Computed values

| compound | symmetry | case | theory | remark | result |
|---|---|---|---|---|---|
| complexation reaction [MoOF4(H2O)] + HF ⇌ [MoOF4(HF)] + H2O in aqueous medium | - | - | ωB97M-V/C-PCM//B3LYP-D4 with no outer waters | not checked against measurements, and ωB97M-V/SMD's mean absolute error on binding constants is 8.1 log units | common logarithm of the reaction equilibrium constant at 25 °C -7.5 |
| zinc and zirconium co-doped GaN, rocksalt phase, at 4.17% and 4.17% of the cation sites, respectively | - | stress-free, one quasi-random Ga44Zn2Zr2N48 cell | PBEsol | not checked against measurements | a-axis lattice parameter 4.246 angstrom |
| substrate-free 1L-InSe with one adsorbed Bi atom | - | - | rev-vdW-DF2 | such values missed their lab check | E(2+/+) - E_VBM -0.30 eV; E_CBM - E(2+/+) 1.76 eV; absolute (+2/+1) transition level (vacuum level = 0) -6.46 eV; E(+/0) - E_VBM 0.95 eV; donor ionization energy (+/0) 0.51 eV; absolute (+1/0) transition level (vacuum level = 0) -5.21 eV |
| (110) face of bare molybdenum | - | ordered monolayer of the thiol C10H5F17S (R-SH → RS* + ½ H2, R = 1H,1H,2H,2H-perfluorodecyl), 3.58 molecules per nm², 1 per cell | optB88-vdW on rev-vdW-DF2 geometries | not checked against measurements | per-molecule reaction energy ΔEr (from the uncoated surface and gaseous reactant, ΔEr < 0 favorable) -3.48 eV |
| gaseous ZrHCl3 | - | name: trichlorohydridozirconium | binary-encounter-Bethe (BEB) theory on Hartree-Fock orbitals with an ωB97M-V threshold | not checked against measurements; Hartree-Fock's electronic state may differ from DFT's | σ_ion (total, electron impact, 100 eV) 12.5 Å²; σ_ion (total, electron impact, 200 eV) 9.80 Å²; σ_ion (total, electron impact, 500 eV) 5.67 Å²; σ_ion (total, electron impact, 1000 eV) 3.42 Å² |
| Rh | Fm-3m | Os on Rh's site at the top of the slip by 1/6[11-2] on (111) | PBEsol on r2SCAN geometries | not checked against measurements | segregation energy at the site closest to the fault plane (negative = bound) 0.098 eV; segregation energy at the lowest-energy site near the fault (negative = bound) -0.059 eV |
| BCl3 adsorbed on bare Si0.5Ge0.5(100), with buckled dimers (p(2×2)) | - | coverage 0.82 per nm², intact | r2SCAN+rVV10 | one random arrangement of the alloy; at best metastable, as a reacted form is lower in r2SCAN+rVV10 | adsorbate net charge from Bader analysis -0.08 e; ΔE_vac on adsorption 0.00 eV |
| subsurface O_i beneath Al/Sc-terminated Al3Sc(111) | - | the most weakly bound atom of an adsorbed layer of 4.6 O atoms/nm² (4 per cell), with the others left on the surface, most stable site 2.15 to 4.3 Å deep | RPBE on rescaled rev-vdW-DF2 geometries | the same calculation in rev-vdW-DF2 missed its lab check on pure metals | energy relative to the adsorbed state O* 1.60 eV |
| amorphous InGaZnO4 of low density (5.24 g/cm³) | - | In atom (with a share of the trapped electrons; neighbours O at 2.12, 2.27 and 2.35 Å; nearest metal Zn at 3.06 Å; 4.08 Å from the defect) at interstitial H (charge -1; as a hydroxyl; nearest metals Ga at 2.4 Å, Zn at 2.8 Å, In at 2.9 Å, Ga at 3.0 Å and Ga at 3.2 Å) | r2SCAN ΔSCF | not checked against measurements; a learned potential made the glass; it may ionize in a larger cell; metals trap two of the electrons, and in HSE06 such forms are almost never as stable as charge +1; includes a lasting rearrangement of the glass; without the cell's charged background, about 0.2 eV higher per unit of positive charge | In 3d core-level shift (CLS) from the mean In binding energy in the pristine film -0.93 eV |
| first transition state in the aqueous cleavage of the Si-O bond of SiF2-O in the ring SiF2O(SiH2O)2 (a cluster model of strained SiO2) by HF2⁻ | - | 3 further explicit waters, etchant at 1 mol/L, associative path; at this point: Si-F forms | B3LYP-D4/C-PCM | - | interatomic distance r(Si-O) for the bond to the departing group 1.626 angstrom; absolute value of the imaginary frequency 121 cm^-1; Si-F distance (forming bond) 2.271 angstrom; bond angle between the attacking and departing groups 81 ° |
| CH3N on Si-terminated TaSi2(10-12) | - | - | optB88-vdW//rev-vdW-DF2 | the same calculation in rev-vdW-DF2 missed its lab check | formation energy relative to CH4(g), NH3(g) and H2(g) -0.36 eV |
| monolayer MoS2, after adsorbing 8.6 O per nm² | - | reaction H2O(g) → O(surface) + H2(g), 1.40 nm² cell | r2SCAN+rVV10 | not checked against measurements; a rebuilt layer, which a real surface needn't reach | mean energy of reaction for building up this coverage from zero 1.29 eV |
| gas-phase dissociation Zr(NH2)(NMe2) → Zr(NMe2) + NH2 | - | - | B2GP-PLYP-D3(BJ)//ωB97X-D3(BJ) | not checked against measurements; a ground state's spin is unsure | energy required to break the bond at T = 0 K 4.25 eV |
| a-InGaZnO (In:Ga:Zn = 3:1:2) | - | O atom (bonded to 2 In and 1 Ga; 2.77 Å from the defect) at an O vacancy holding one H (charge -1; as H on metal; the missing O was bonded to 3 In; nearest metals In at 1.5 Å, In at 2.2 Å, Ga at 2.5 Å, In at 2.7 Å and In at 3.5 Å) | HSE06 on r2SCAN geometries | such values missed their lab check; a learned potential made the glass; it may ionize in a larger cell; metals trap two of the electrons, and in HSE06 such forms are almost never as stable as charge +1; includes a lasting rearrangement of the glass | C_Q (e²qQ/h) of ¹⁷O 5.18 MHz |
| amorphous In-Ga-O with In:Ga = 1:5 | - | O atom (bonded to 1 In and 2 Ga; 2.83 Å from the defect) at an O vacancy holding one H (charge +1; as H on metal; the missing O was bonded to 3 Ga; nearest metals Ga at 1.8 Å, Ga at 2.2 Å, Ga at 2.3 Å, Ga at 2.8 Å and Ga at 3.4 Å) | r2SCAN | not checked against measurements; a learned potential made the glass; without the cell's charged background, about 0.2 eV higher per unit of positive charge; with the core hole its sign may differ | initial-state O 1s core-level shift (CLS) from the mean O binding energy in the defect-free film 0.28 eV; initial-state chemical shift of the O 1s XPS binding energy from the same atom's defect-free value 0.34 eV |
| bare CoSi2(111), ending in a Si-Co-Si trilayer | - | C atom (bonded to N and 3 C; C-N 1.49 Å, C-C 1.53 Å) of intact adsorbed SiH2(NHtBu)2, coverage 0.91 per nm² | r2SCAN ΔSCF on r2SCAN+rVV10 geometries | its lab check passed, but had no case like this; at best metastable, as a reacted form is lower; the hole is probably overscreened in this small cell | C 1s XPS peak position on a Fermi-referenced binding-energy scale calibrated with one measured line 286.25 eV |
| a-InGaZnO (In:Ga:Zn = 1:3:6) | - | O atom (bonded to 1 Ga and 2 Zn; to 1 In, 1 Ga and 2 Zn without the defect; 2.58 Å from the defect) at interstitial H (charge -1; as H on metal; nearest metals Ga at 1.6 Å, Zn at 1.9 Å, Ga at 2.5 Å, Zn at 3.2 Å and Zn at 3.5 Å) | HSE06 on r2SCAN geometries | such values missed their lab check; a learned potential made the glass; usually not the lowest form at this charge | C_Q (e²qQ/h) of ¹⁷O 3.67 MHz |
| non-crystalline Al2O3 carrying 7.2 OH per nm² of surface | - | surface Al atom (bonded to 4 O, and to F of the adsorbate; 1.4 Å below the adsorbate-free surface's top heavy atom) beside reacted MoF6 (split into F5MoO (with O from the slab, with no bond to the surface) and F (on Al)), coverage 0.90 per nm² | r2SCAN on r2SCAN+rVV10 geometries | one small patch, and a learned potential made the glass; the surface is metastable, as it has a lower form; includes a rearrangement of the slab; other products may be lower | net Bader charge of the aluminum atom in the ground state 2.50 e; final-state partial charge on Al from Bader analysis, including the charge of the core hole 2.98 e |
| 2H-WSe2 | - | copper-for-tungsten substitution (CuW) | r2SCAN+rVV10 with HSE06 band edges | this method missed its lab check | q_min (lowest stable charge state) -2 e |
| non-crystalline SiO2 with 4.1 surface OH groups per square nanometer | - | bis(tert-butylimido)bis(dimethylamido)molybdenum adsorbed, 1.45 nm² cell | transition-state theory on optB88-vdW//r2SCAN+rVV10 | not checked against measurements; one patch of a glass that a learned potential made; the slab has a lower form | activation energy of non-dissociative desorption at 250 °C (Arrhenius) 1.51 eV; log10 of the first-order rate constant for molecular desorption in s⁻¹ at 150 °C 3.1; log10 of the first-order rate constant for molecular desorption in s⁻¹ at 250 °C 6.6; log10 of the first-order rate constant for molecular desorption in s⁻¹ at 350 °C 8.9; log10 of the first-order rate constant for molecular desorption in s⁻¹ at 450 °C 10.6 |
| SiF2N(CH3)2 on Si-terminated NbSi2(10-12) | - | - | rev-vdW-DF2 | - | q_ads (Bader) -0.54 e; work function shift on adsorption at 1 adsorbate per 1.53 nm² -0.29 eV; top harmonic vibrational frequency of the adsorbed species 3048 cm^-1 |
| CH3CH(O)CH2NCH on Ni-terminated δ-Ni2Si(100), axes b < a < c | - | - | rev-vdW-DF2 | - | q_ads (Bader) -1.11 e; work function shift on adsorption at 1 adsorbate per 1.05 nm² -0.75 eV; top harmonic vibrational frequency of the adsorbed species 3020 cm^-1 |
| the Mo adatom on Al-terminated A15 Mo3Al(110) | - | ideal cut, lowest-energy termination | PBEsol | the same calculation in r2SCAN missed its lab check on pure metals' adatoms; this ideal face wouldn't be stable in equilibrium | migration energy barrier in the [001] direction 0.95 eV; ΔEf + ΔEm for diffusive transport along [001], stoichiometric crystal at 300 °C 2.05 eV |
| the first intermediate in the aqueous cleavage of the Si-O bond of SiF3-OSiF3 (a cluster model of SiO2) by F⁻ | - | 3 further explicit waters, etchant at 1 mol/L, associative path; at this point: adduct | ωB97M-V/SMD//B3LYP-D4 | - | bond order (Wiberg) of the Si–O linkage to the departing fragment 0.63; intrinsic atomic orbital partial charge on the central silicon atom 2.07 e; IAO partial charge of the leaving oxygen atom -1.02 e |
| cubic NiAl | Pm-3m | C-C pair (C off-centre on a vacant Ni site), CsCl type structure, 108-site supercell | PBEsol on rescaled r2SCAN geometries | not checked against measurements; the lone C has another site of nearly the same energy; may include binding to the vacancy beside C; the two sharing one site, which wasn't tried, may be lower | Eb of the most stable configuration found (Eb > 0 for attraction) 1.502 eV |
| bcc-Mo(110)/rs-TiN(111)/bcc-Mo(110) with an N-terminated, 15-atomic-layer TiN film | - | listed from the bottom up, matched at 10:9:10 surface cells, strained by up to 0.9%, close-packed rows parallel | LAK + Landauer transport | the same calculation in r2SCAN missed its lab check on sharp joins of pure metals; an idealized interface | resistance-area product 2.32 fΩ m²; mean electron reflection probability 71.9 %; Landauer–Büttiker conductance per unit area 0.3102 ×10¹⁵ S/m² |
| cubic W | Im-3m | P trapped at a vacancy, vacancies in equilibrium, under 1 bar of P2, if no compound forms | PBEsol on rescaled r2SCAN geometries | not checked against measurements | log10 of the phosphorus solubility (atoms per host atom) at 100 °C -2.0; log10 of the phosphorus solubility (atoms per host atom) at 400 °C -2.8; log10 of the phosphorus solubility (atoms per host atom) at 800 °C -3.0 |
| cubic HfZn22 | Fd-3m | - | rev-vdW-DF2 | not checked against measurements | harmonic-level free energy change on formation from the elements at 200 °C -0.041 eV atom⁻¹; harmonic-level free energy change on formation from the elements at 300 °C -0.041 eV atom⁻¹; harmonic-level free energy change on formation from the elements at 400 °C -0.041 eV atom⁻¹ |
| cubic PtAl2 | Fm-3m | cleavage on the (100) plane, fluorite-type structure, cut between atomic planes 1.47 Å apart, with Pt outermost on one side and Al on the other | r2SCAN | - | cohesive stress at a rigid separation of 1.05 Å 20.6 GPa; cohesive stress at a rigid separation of 1.4 Å 15.9 GPa; cohesive stress at a rigid separation of 1.9 Å 9.57 GPa; cohesive stress at a rigid separation of 2.6 Å 4.13 GPa; cohesive stress at a rigid separation of 3.6 Å 1.07 GPa |
| *SiH3F → *SiH3 + *F over Ir(211) | - | - | RPBE//rev-vdW-DF2 | the path may rise further; it probably has a faster way to split; only an estimate, as no saddle converged; a reactant or product has no intact minimum; further bonds break past the saddle; the reactant is unbound in this method, so this means little | activation barrier relative to the adsorbed reactant 0.27 eV |
| SiH2(NHtBu)2 adsorbed on bare monoclinic HfO2(-111) | - | coverage 0.76 per nm², intact | r2SCAN+rVV10 | not checked against measurements; at best metastable, as a reacted form is lower in r2SCAN+rVV10 | E_ads (negative for stable adsorption) -2.51 eV |
| perovskite SrTiO3:Ba (3 Ba_Sr per 4 f.u.) | - | lowest arrangement found, (001) film at +2% biaxial strain, space group Pmm2, pseudocubic axes a ≤ b | LDA | not checked against measurements; for one orientation of the dopants; omits the quantum motion that keeps real SrTiO3 non-polar; includes local shifts around the defects | mean polar off-centring of titanium along the a axis 0.129 angstrom; site-averaged Ti polar displacement δb 0.129 angstrom; average c-axis polar displacement of titanium atoms 0.000 angstrom |